compound, space group, case, theory, remark, V/N [Å³ per atom]
TiIn2AlO6, #146, under biaxial strain of -2% in the (0001) plane, PBEsol, -, 10.7
Pd3Te8, #148, pressurized to 8 GPa, r²SCAN, -, 23.3
FeRu4In5, #123, pressurized to 5 GPa, MACE-MPA-0 (machine-learned potential), -, 16.4
Mn5Fe2Co3, #123, under biaxial strain of +1% in the (100) plane, SevenNet-l3i5 (machine-learned potential), -, 10.5
ordered Hf0.625Zr0.375N, #10, under biaxial strain of -1.5% in the (001) plane, PBEsol, -, 11.3
Ba2Mg4GaSn3, #115, under uniaxial strain of +1.5% in the [001] direction, PET-OMat-S (machine-learned potential), -, 29.2
MgMnRh2, #225, -, r²SCAN, not the ground state, 14.3
ordered Cd0.375Hg0.25Zn0.375S, #156, -, PBEsol, -, 22.8